am-SiO2 with a surface OH concentration of 4.1 per nm², N atom (in C2H7NSi; bonded to 2 C and Si) of the adsorbed product of the step O-H* + O-SiH(NMe2)2* → (O)2SiH(NMe2)* + HNMe2 (earlier: SiH(NMe2)3 binds at O-H and loses NMe2 as HNMe2), at a coverage of 0.69/nm²; r²SCAN+rVV10 (remark: one small patch, and a learned potential made the glass; the surface is metastable, as it has a lower form; the product may have lower forms); N–C bond length 1.45 angstrom; N–Si bond length 1.68 angstrom; perpendicular height above the outermost heavy atom of the adsorbate-free substrate 1.9 angstrom
hydroxylated monoclinic HfO2(-111), with 2.3 terminal OH and 2.3 bridging OH per nm², N atom (bonded to 2 C and Si, and to Hf of the surface) of intact adsorbed SiMe3(NMe2), coverage 0.76 per nm²; r²SCAN+rVV10; N–C bond length 1.49 angstrom; N–Si bond length 1.83 angstrom; adsorbate–substrate bond distance d(N–Hf) 2.52 angstrom; perpendicular height above the outermost heavy atom of the adsorbate-free substrate 1.0 angstrom